Q: What does DFT-PBE give for In₃Ga₂ (I4/mmm) (remark: doubtful)?
A: The electronic density of states near the Fermi level (within about 0.4 eV) is 0.378 states/eV per atom.

Q: What does DFT-PBEsol give for InBP₂(11-20) (R3m) (5.4 Å film)?
A: The surface energy σ is 0.20 J/m2.

Q: What does DFT-PBEsol give for Al at the Zn position (Al_{Zn}) (next to 2 S, 1 Se and 1 Te) in Zn₆SeS₂Te₃ (P31m) (1 in 18)?
A: The a is 7.096 Å, the unit-cell edge length c is 6.662 Å, the average of the 4 shortest interatomic distances from the doping site is 2.486 Å and the relative change in volume per atom is 1.032 %.

Q: What does DFT (LDA) give for LaCoAl₄(001) (Pmma) (6.9 Å film)?
A: The electronic density of states near the Fermi level (within about 0.2 eV) is 0.889 states/eV per atom.

Q: What does PET-OMAD-S+D3(BJ) (machine-learned potential) give for a sheet of WSeS (C2/m) (2 layers)?
A: The cleavage energy is 0.92 J/m2.

Q: What does DFT-PBE give for Mn₃Co₃AsSb₂ (P-62m)?
A: The mass per unit volume is 8.372 g cm⁻³, the mean distance to the closest neighbouring atom is 2.455 Å, the a is 6.418 Å, the unit-cell edge length c is 3.670 Å and the average nearest-neighbor distance around Sb (CN = 3) is 2.497 Å.

Q: What does r²SCAN+D3(BJ) give for a two-dimensional (2D) nanosheet of InGaS₂ (P-3m1) (1 layer) (remark: doubtful)?
A: The ionization potential is 6.40 eV.

Task: estimate the PBEsol+D3(BJ) result for C at the N position (C_{N}) (next to 1 Si) in ZnSiN₂ (zinc silicon nitride) (P3m1) (1 in 18) (remark: doubtful: the moment doesn't fit the electron count, so bands are partly filled on this k-mesh).
Answer: net spin magnetization integrated over the cell 0.765 Bohr magnetons and largest local magnetic moment (spin contribution) 0.110 Bohr magnetons

Q: What does DFT-PBE give for the (010) surface of TaWMo2 (Cmm2) (6.8 Å film)?
A: The surface energy σ is 2.92 J/m2.

Q: What does DFT-r2SCAN give for a (100)-oriented surface of WAs₂ (tungsten diarsenide) (C2/m) (16.0 Å film) (remark: doubtful: it includes the strain energy of another functional's geometry)?
A: The surface energy σ is 1.22 J/m2.

Q: What does MS2 give for N at the O position (N_{O}) (4-fold site) in LiMnVO₄ (Cmcm) (12.5% N) (remark: not the ground state)?
A: The net spin magnetization integrated over the cell is 8.995 Bohr magnetons and the largest local magnetic moment (spin contribution) is 3.996 Bohr magnetons.

Q: What does DFT-r2SCAN give for a (001)-oriented surface of hessite (disilver telluride) (11.4 Å film)?
A: The ionization potential is 4.28 eV.